DFT results

Cl1 Ge1 H3 (space group Cmc21), at a pressure of 4 GPa | HSE06+D3 | lattice constant a: 6.496 Å | lattice constant b: 5.131 Å | lattice constant c: 7.745 Å | density: 2.859 g/cm³ | mean distance to the nearest neighbour: 1.646 Å | mean distance from the Ge site to its 3 nearest neighbours: 1.505 Å